Formula; Case; Method; Minimum interatomic distance between O of the adsorbed molecule and Ru of the substrate surface [Å]; net Bader charge of the adsorbed molecule [e]
clean (0001) surface of ruthenium; methoxytrimethylsilane adsorbed, A = 1.01 nm² per cell; r²SCAN+rVV10; 2.33; -0.02